Calculated properties

Task: estimate the RPBE//rev-vdW-DF2 result for the reaction Ir(MeCp)(chd)(g) + 6 HCOOH(g) → Ir(s) + C6H6(g) + 12 CO(g) + 21/2 H2(g) (chd: 1,3-cyclohexadiene) (remark: this method missed its lab check, putting depositions too far uphill).
Answer: ΔE_rxn (electronic) 11.78 eV, ΔG_rxn (200 °C, each gas at 1 bar) -1.86 eV, ΔG_rxn (300 °C, each gas at 1 bar) -4.14 eV and ΔG_rxn (400 °C, each gas at 1 bar) -6.44 eV

Task: estimate the r2SCAN on r2SCAN+rVV10 geometries result for an O atom (in C3H7O; bonded to C, and to Ti of the surface) of the adsorbed product of the step Ti(OiPr)4 → Ti(OiPr)3* + OiPr* on pristine TiN (100) facet (surface concentration Γ = 0.86 nm⁻²) (remark: not fully relaxed in its magnetic state; the product may have lower forms; the hole is probably overscreened in this small cell).
Answer: Bader charge on O in the core-hole state, including the charge of the hole -0.73 e and number of electrons gained by the adsorbate on core-hole formation from Bader analysis, which overestimates the charge transfer 0.52

Q: What does RPBE//rev-vdW-DF2 give for the decomposition step of surface-bound cyclic CH(SiI)CHCHCHCH to cyclic CH(Si)CHCHCHCH plus adsorbed I on Co/Si-terminated CoSi₂(110) (remark: the top lies below the separated reactants or products)?
A: The activation energy from the adsorbed reactant is -0.09 eV.

Task: estimate the transition-state theory on RPBE with r2SCAN+rVV10's prefactor result for a single Mo atom adsorbed on Cu(110) at a biaxial strain of −3% (remark: not checked against measurements; the adatom is metastable, as it's lower once it enters or rearranges the surface; the adatom is partly embedded, or the surface buckles under it; the prefactor is assumed, and may be tenfold off; only a scale, as the barrier is under 3 kT).
Answer: k_ex per path, adatom ↔ surface atom (T = 25 °C) 1.8e+12 s⁻¹, k_ex per path, adatom ↔ surface atom (T = 100 °C) 2.4e+12 s⁻¹, k_ex per path, adatom ↔ surface atom (T = 250 °C) 3.4e+12 s⁻¹ and k_ex per path, adatom ↔ surface atom (T = 400 °C) 4e+12 s⁻¹

Task: estimate the r2SCAN ΔSCF on r2SCAN+rVV10 geometries result for a C atom (in C6H18ClInSbSi2; bonded to 3 H and Si; one of 6 alike) of the adsorbed product of the step O-InCl2* + Sb(SiMe3)3 → O-InCl(Sb(SiMe3)2)* + SiMe3Cl (earlier: InCl3 monomer binds at O-H and loses Cl as HCl) on (101) surface of α-cristobalite SiO₂ with a single-silanol density of 4.9 nm⁻² (surface concentration Γ = 0.61 nm⁻²) (remark: not checked against measurements; the product may have lower forms).
Answer: initial-state part of the C 1s shift (relative to C bonded to 3 H and Si in gaseous Sb(SiMe3)3) 0.71 eV

Q: What does r2SCAN+rVV10 give for SiH2(NHtBu)2 adsorbed on hydroxylated β-Ga2O3(010), with 5.8 terminal OH and 5.8 bridging OH per nm² (adsorbed as the whole molecule, 0.49 per square nanometre)?
A: The Bader charge on the adsorbate (net, positive for electron loss) is 0.08 e and the adsorbate-induced shift of the vacuum level is -0.23 eV.

Q: What does DD-PBE0 on HSE06 geometries give for Mo_{Ti} in tetragonal strontium titanium oxide [No. 140] (charge +1, spin 1/2, about C1 symmetry, nucleus: O with 1 Mo at 1.94 Å, 1 Ti at 2.02 Å and 2 Sr at 2.72 to 2.76 Å, 1.94 Å from the atom with the most spin) (remark: some of the distortion may be the host's own)?
A: The ¹⁷O hyperfine coupling (A_xx + A_yy + A_zz)/3 is -0.10 MHz, the anisotropic ¹⁷O hyperfine coupling constant b (A∥ = a + 2b) is -8.66 MHz, the eQV_zz/h at the ¹⁷O nucleus is -1.75 MHz and the ∫(ρ↑ − ρ↓) dV over the atom's Voronoi cell is 0.059 electrons.

Task: estimate the ωB97M(2) with measured sublimation enthalpies result for the reaction Mo((CH3)3CN)2(N(CH3)2)2(g) + 8 O3(g) → Mo(s) + 12 CO2(g) + 15 H2(g) + 2 N2(g) (remark: the same calculation in ωB97M-V missed its lab check).
Answer: enthalpy change of the reaction at 298 K -61.44 eV